DFT results

1. intermetallic TaMoIr6 [P-6m2]: r²SCAN g(EF) 0.44 per eV per atom
2. Sc4N (scandium nitride) [C2/c]: r²SCAN g(EF) 0.84 per eV per atom
3. intermetallic SrCo2Al9 [P6/mmm]: r²SCAN g(EF) 0.13 per eV per atom
4. Ti3AsTe3 [P63/m]: r2SCAN+rVV10 g(EF) 0.41 per eV per atom